Task: estimate the HSEsol result for C substituting for N in AgH3NBr [P21/m] (1 in 12) (remark: doubtful).
Answer: calculated widest gap in the density of states around EF 1.780 eV

Q: What does HSE06+D3(BJ) give for a neutral Hf vacancy (next to 6 S) in Sn3Hf2S4Se6 [P3m1] (45-atom cell)?
A: The calculated widest gap in the density of states around EF is 0.203 eV and the calculated E_gap (HOMO-LUMO) is 0.203 eV.

Q: What does r²SCAN+D3(BJ) give for a neutral Cu interstitial in Ag2AuGaF6 [C2/m] (30-atom cell)?
A: The calculated widest gap in the density of states around EF is 0.348 eV and the calculated E_gap (HOMO-LUMO) is 0.348 eV.

Q: What does r2SCAN give for a N dopant on an O site (next to 1 Zn) in ZnSr2O3 [Immm] (1 in 15)?
A: The calculated widest gap in the density of states around EF is 0.786 eV and the calculated E_gap (HOMO-LUMO) is 0.786 eV.

Task: estimate the HSE06 result for a Tl dopant on an In site in MnIn2TeO8 [Cmmm] (25% Tl).
Answer: calculated widest gap in the density of states around EF 1.962 eV, calculated E_gap (HOMO-LUMO) 1.962 eV, net spin magnetization integrated over the cell 6 μB and maximum site-projected spin moment 2.792 μB

Q: What does WC give for AlAgSSe [I2_12_12_1]?
A: The calculated widest gap in the density of states around EF is 1.407 eV and the calculated E_gap (HOMO-LUMO) is 1.407 eV.

Q: What does SCAN0 give for ZrScLuO5 [Cmc2_1]?
A: The calculated widest gap in the density of states around EF is 7.127 eV and the calculated E_gap (HOMO-LUMO) is 7.127 eV.

Q: What does HSE06 give for HgCd3S3Se [Cm]?
A: The calculated widest gap in the density of states around EF is 1.422 eV and the calculated E_gap (HOMO-LUMO) is 1.422 eV.

Q: What does GFN1-xTB (tight binding) give for Ge3SiC4 [P-6m2] (remark: doubtful: it relaxed to a cell whose proportions differ from the given one's by over 8%)?
A: The calculated widest gap in the density of states around EF is 1.923 eV and the calculated E_gap (HOMO-LUMO) is 1.923 eV.

Q: What does PBEsol give for a neutral W vacancy in W2SrO6 [C2/m] (27-atom cell)?
A: The calculated widest gap in the density of states around EF is 3.487 eV and the calculated E_gap (HOMO-LUMO) is 3.487 eV.

Q: What does HSE06 give for a neutral Zn vacancy in ZnGdAsO [P4/nmm] (32-atom cell)?
A: The calculated widest gap in the density of states around EF is 1.513 eV and the calculated E_gap (HOMO-LUMO) is 0.000 eV.

Q: What does HSE06 give for a neutral O vacancy (next to 1 Ta) in VTa2O6 [C2/m] (36-atom cell)?
A: The calculated widest gap in the density of states around EF is 1.805 eV, the calculated E_gap (HOMO-LUMO) is 1.805 eV, the net spin magnetization integrated over the cell is 12 μB and the maximum site-projected spin moment is 2.444 μB.